First-principles data

1. Mo2VPtSe8 in P2/m, at 2 GPa: rev-vdW-DF2 calculated band gap 0.0 eV
2. trigonal Ba₂NiAg₃Si₂ in #156, at 6 GPa: HSEsol+SOC calculated band gap 0.0 eV
3. cubic Nb₆AlPb in #200: HSE03 calculated band gap 0.0 eV
4. monoclinic Cs₂PbZn₂S₄ in #12, +1.6% biaxial strain in the (001) plane: r2SCAN calculated band gap 1.8 eV
5. 6R-tantalum disulfide in #160, -2.4% uniaxial strain along [1-100], other dimensions held: rev-vdW-DF2 calculated band gap 0.0 eV
6. WN in P63mc: LDA (VWN) calculated band gap 0.0 eV
7. antifluorite Rb2O in Fm-3m, at 1.5 GPa: optB88-vdW calculated band gap 1.7 eV
8. orthorhombic MgZrPd₂ in #65, +4.5% biaxial strain in the (100) plane: r2SCAN calculated band gap 0.0 eV
9. rhombohedral InAs₄Al₂N₇ in #160: PBEsol calculated band gap 0.0 eV
10. monoclinic Na₂PdNiO₄ in #10, spins up-up-down: AM05 calculated band gap 0.0 eV
11. monoclinic Ba₂Bi₂O₇ in #12, -3.6% biaxial strain in the (010) plane, other dimensions held: r²SCAN+rVV10 calculated band gap 1.6 eV
12. orthorhombic HfBr₂I₂ in #65: HSE06+D3(BJ) calculated band gap 2.0 eV
13. NbNi6Ge6 in P6/mmm: HSE06 calculated band gap 0.0 eV
14. tetragonal Hf₃ScSb₂ in #115: GAM calculated band gap 0.0 eV
15. Sr2CdH6 in I4/mmm, on the lattice of Ba2CdH6: LDA calculated band gap 0.6 eV
16. orthorhombic YAg₄Ga in #65: HSE06 calculated band gap 0.0 eV
17. cubic ScCu₄Cd in #216: PBEsol calculated band gap 0.0 eV
18. trigonal ordered ZrS₀.₅Se₁.₂₅Te₀.₂₅ in #156: HSE12s calculated band gap 0.0 eV
19. orthorhombic AuAgSn₄ in #74: r2SCAN calculated band gap 0.0 eV
20. RuW3Ni2Ag2Al8 in Fmmm: HSE06 calculated band gap 0.0 eV
21. triclinic Ta₅VRhNi in #1: HSE06 calculated band gap 0.0 eV
22. tetragonal Ta₄Os₂NiPdSn₄ in #82, +3% biaxial strain in the (001) plane: HSE06 calculated band gap 0.7 eV
23. triclinic C₁₀H₆S₂ in #2, at 1 GPa: r2SCAN calculated band gap 2.6 eV
24. tetragonal Pd₄Si in #129, +1.2% shear strain between [100] and [001]: PBEsol calculated band gap 0.0 eV